DFT results

1. As2Ga3InN2 (R3m, rhombohedral), C-for-N substitution (CN) (next to 3 Ga and 1 In), 1/8 substitution: DFT-LDA (remark: doubtful: it includes the strain energy of another functional's geometry) substitution energy 1.7 eV
2. BiGa2Ir4Nb4Sb (I-4, tetragonal): DFT (PBEsol) calculated band gap 0.3 eV